DFT results

- Y8C3NSe4 (R-3m, rhombohedral), Cl substituting for Se (site 1 of 2), substituted fraction x = 1/8: PET-OMat-S (machine-learned potential) substitution energy E_sub -0.18 eV